Calculated properties

Task: estimate the B3LYP result for cubic Ag2ClBr (#227) (remark: doubtful: it includes the strain energy of another functional's geometry).
Answer: energy difference ΔE with respect to the R-3m ordered configuration 0.054 meV atom⁻¹